{"compound": "iridium in place of an palladium atom in amorphous Pd80Si20", "system": "unweighted average over sites", "method": "RPBE on r²SCAN geometries", "remark": "not checked against measurements; a learned potential made the glass; some hops don't start from their lowest state; some hops differ from the host atom's; sites were chosen for an easy hop of the host's atom", "binding energy with an adjacent palladium vacancy, positive when binding is favorable [eV]": -0.13}
{"compound": "gold in place of an palladium atom in amorphous Pd78Cu6Si16", "system": "unweighted average over sites", "method": "PBEsol on r²SCAN geometries", "remark": "not checked against measurements; a learned potential made the glass; sites were chosen for an easy hop of the host's atom", "binding energy with an adjacent palladium vacancy, positive when binding is favorable [eV]": 0.10}